- HfTaSe4 [C2/m], sheet, 3 layers: LDA WF 5.14 eV
- HgRbF3 [Pm-3m]: SevenNet-0 (machine-learned potential) longitudinal sound velocity vl (polycrystalline) 3.345 km/s, transverse wave speed cT in a polycrystalline solid 1.590 km/s, θD^el 196.6 K